r2SCAN + harmonic transition-state theory run on rhodium silicide (RhSi) (space group Pnma, #62), Sᵢ diffusion, kick-out path with S replacing lattice Si, fastest axis [010] (remark: not checked against measurements; most of the impurity would be trapped at vacancies, so a measured diffusivity would be lower) finished: common logarithm of the diffusion constant in m² s⁻¹ at 100 °C = -24.3, common logarithm of the diffusion constant in m² s⁻¹ at 400 °C = -16.1, common logarithm of the diffusion constant in m² s⁻¹ at 800 °C = -12.3, activation energy for diffusion from the Arrhenius slope at 400 °C = 1.37 eV, log10 of the diffusion pre-exponential factor D_0 (m²/s) at 400 °C = -5.8
PBEsol + harmonic transition-state theory on rescaled r2SCAN geometries and vibrations run on N₆Ta₅ (space group P6₃/mcm, #193), Fᵢ diffusion, in the (001) plane, where transport is slowest (remark: not checked against measurements; the real crystal is probably full of vacancies, unlike this ideal one; one saddle of the network is mostly a move of host atoms, with an assumed prefactor; most of the impurity would be trapped at vacancies, so a measured diffusivity would be lower) finished: common logarithm of the diffusion constant in m² s⁻¹ at 100 °C = -58.7, common logarithm of the diffusion constant in m² s⁻¹ at 400 °C = -35.6, common logarithm of the diffusion constant in m² s⁻¹ at 800 °C = -24.9, activation energy for diffusion from the Arrhenius slope at 400 °C = 3.84 eV, log10 of the diffusion pre-exponential factor D_0 (m²/s) at 400 °C = -6.8
r2SCAN+rVV10 + harmonic transition-state theory on rescaled r2SCAN geometries and vibrations run on tungsten carbide (WC) (space group P6̄m2, #187), Oᵢ diffusion, direction of maximum diffusivity, only weakly anisotropic (remark: not checked against measurements; a lower path may have been missed; most of the impurity would be trapped at vacancies, so a measured diffusivity would be lower) finished: common logarithm of the diffusion constant in m² s⁻¹ at 100 °C = -44.3, common logarithm of the diffusion constant in m² s⁻¹ at 400 °C = -27.0, common logarithm of the diffusion constant in m² s⁻¹ at 800 °C = -18.9, activation energy for diffusion from the Arrhenius slope at 400 °C = 2.89 eV, log10 of the diffusion pre-exponential factor D_0 (m²/s) at 400 °C = -5.3
r2SCAN+rVV10 + harmonic transition-state theory on rescaled r2SCAN geometries and vibrations run on OsAl (space group Pm-3m), I migration by the interstitial mechanism, at rest I takes a site of Al and pushes that atom out (remark: not checked against measurements; the lowest interstitial has a host atom off its site, which may take a high barrier to reach; the small cell strains the interstitial, raising its energy; the small cell strains the saddle, raising its energy; one saddle of the network is mostly a move of host atoms, with an assumed prefactor; most of the impurity would be trapped at vacancies, so a measured diffusivity would be lower; reaching this path from the most stable site may cost more) finished: common logarithm of the diffusion constant in m² s⁻¹ at 100 °C = -24.2, common logarithm of the diffusion constant in m² s⁻¹ at 400 °C = -16.8, common logarithm of the diffusion constant in m² s⁻¹ at 800 °C = -13.3, activation energy for diffusion from the Arrhenius slope at 400 °C = 1.24 eV, log10 of the diffusion pre-exponential factor D_0 (m²/s) at 400 °C = -7.5
RPBE + harmonic transition-state theory on rescaled r2SCAN geometries and vibrations run on added oxygen atom in amorphous TiB₂, averaged over the simulated samples, no tunneling contribution (remark: not checked against measurements; the glass itself settled at a site, which makes this unsure; the glass itself settled at a saddle, which makes this unsure; a most stable site has a host atom moved to another place, and a lower one may have been missed; an unconverged hop may be higher; a lower path may have been missed; for H in metallic glasses such barriers are mostly above the measured ones; a learned potential made the glass; may be off by several orders of magnitude) finished: decadic logarithm of the 25 °C diffusion constant in m²/s = -63.1, decadic logarithm of the 100 °C diffusion constant in m²/s = -51.7, decadic logarithm of the 400 °C diffusion constant in m²/s = -31.6
PBEsol + harmonic transition-state theory on rescaled r2SCAN geometries and vibrations run on titanium disilicide (TiSi₂) (space group Cmcm, #63), Iᵢ diffusion, ground state I_Si with the Si atom pushed out, slow axis [010] (remark: not checked against measurements; the lowest interstitial has a host atom off its site, which may take a high barrier to reach; the small cell strains the interstitial, raising its energy; the small cell strains the saddle, raising its energy; a lower path may have been missed; most of the impurity would be trapped at vacancies, so a measured diffusivity would be lower; reaching this path from the most stable site may cost more) finished: common logarithm of the diffusion constant in m² s⁻¹ at 100 °C = -47.2, common logarithm of the diffusion constant in m² s⁻¹ at 400 °C = -29.0, common logarithm of the diffusion constant in m² s⁻¹ at 800 °C = -20.6, activation energy for diffusion from the Arrhenius slope at 400 °C = 3.02 eV, log10 of the diffusion pre-exponential factor D_0 (m²/s) at 400 °C = -6.4
RPBE + harmonic transition-state theory on rescaled r2SCAN geometries and vibrations run on platinum dialuminide (PtAl₂) (space group Fm3̄m, #225), Fᵢ diffusion (remark: not checked against measurements; the lowest interstitial has a host atom off its site, which may take a high barrier to reach; in the undisturbed crystal it would dissolve less, bind to vacancies more strongly and perhaps move faster; an unconverged hop may be higher; reaching this path from the most stable site may cost more) finished: common logarithm of the diffusion constant in m² s⁻¹ at 100 °C = -16.0, common logarithm of the diffusion constant in m² s⁻¹ at 400 °C = -12.2, common logarithm of the diffusion constant in m² s⁻¹ at 800 °C = -10.4, activation energy for diffusion from the Arrhenius slope at 400 °C = 0.64 eV
r2SCAN + harmonic transition-state theory run on iridium oxide (IrO₂) (space group P4₂/mnm, #136), Pᵢ diffusion, along [001], the fastest diffusion direction (remark: not checked against measurements; one saddle of the network is mostly a move of host atoms, with an assumed prefactor; most of the impurity would be trapped at vacancies, so a measured diffusivity would be lower; reaching this path from the most stable site may cost more) finished: common logarithm of the diffusion constant in m² s⁻¹ at 100 °C = -39.1, common logarithm of the diffusion constant in m² s⁻¹ at 400 °C = -24.5, common logarithm of the diffusion constant in m² s⁻¹ at 800 °C = -17.7, activation energy for diffusion from the Arrhenius slope at 400 °C = 2.42 eV, log10 of the diffusion pre-exponential factor D_0 (m²/s) at 400 °C = -6.4
r2SCAN + harmonic transition-state theory run on CoTi (space group Pm3̄m, #221), Cᵢ diffusion (remark: not checked against measurements; run without spin, though r2SCAN and PBEsol would make the crystal ferromagnetic; the whole cell distorts at a saddle, so it may depend much on the cell's size; reaching this path from the most stable site may cost more) finished: common logarithm of the diffusion constant in m² s⁻¹ at 100 °C = -21.6, common logarithm of the diffusion constant in m² s⁻¹ at 400 °C = -14.4, common logarithm of the diffusion constant in m² s⁻¹ at 800 °C = -11.0, activation energy for diffusion from the Arrhenius slope at 400 °C = 1.21 eV, log10 of the diffusion pre-exponential factor D_0 (m²/s) at 400 °C = -5.3
PBEsol + harmonic transition-state theory on rescaled r2SCAN geometries and vibrations run on vanadium nitride (VN) (space group P6̄m2, #187), Fᵢ diffusion, F onto N site with N pushed out, along the fastest direction, D nearly isotropic (remark: not checked against measurements; a lower path may have been missed; most of the impurity would be trapped at vacancies, so a measured diffusivity would be lower) finished: common logarithm of the diffusion constant in m² s⁻¹ at 100 °C = -56.5, common logarithm of the diffusion constant in m² s⁻¹ at 400 °C = -33.7, common logarithm of the diffusion constant in m² s⁻¹ at 800 °C = -23.1, activation energy for diffusion from the Arrhenius slope at 400 °C = 3.79 eV, log10 of the diffusion pre-exponential factor D_0 (m²/s) at 400 °C = -5.3